CHCCHCHO* → CHCCHCO* + H* on Rh(100) was studied in RPBE//rev-vdW-DF2 (remark: not checked against measurements), where its ΔE_rxn (species adsorbed separately) equals -0.10 eV.